compound, symmetry, case, functional, remark, result
NiGaAlO4, Imma, "neutral O vacancy (next to 1 Al, 1 Ga and 2 Ni), 28-atom cell", HSE06, not the ground state, theoretical largest gap near EF 2.234 eV; theoretical E_LUMO − E_HOMO 2.234 eV; total magnetization of the cell 8 μB; maximum spin magnetic moment on a single atom 1.719 μB
FePt2Pd2Ni3, P2/m, -, PBEsol, -, density of states within about 0.4 eV of the Fermi energy 1.231 states/eV per atom; DOS spin polarization near EF -49.59 %; modulus of rigidity (Hill average) 96.54 GPa; E_VRH 253.7 GPa; maximum spin magnetic moment on a single atom 3.077 μB; Poisson's ratio (Hill) 0.314
TaWSi4, C2/m, "neutral tantalum vacancy defect (v_Ta), 36-atom cell", r2SCAN-L, -, density of states within about 0.4 eV of the Fermi energy 0.297 states/eV per atom
MnAlSi, Pnma, -, PBEsol, doubtful, direction-averaged hole mass mh (harmonic mean) 1.177 m₀